formula	space group	theory	hole effective mass (harmonic mean over directions) [m_e]	VRH shear modulus G [GPa]	VRH Young's modulus [GPa]	elastic stiffness c11 [GPa]	elastic stiffness c12 [GPa]
trigonal ordered Sn₀.₁₂₅Si₀.₈₇₅C	P3m1	DFT (PBEsol)	0.611	162.4	386.1	447.2	106.7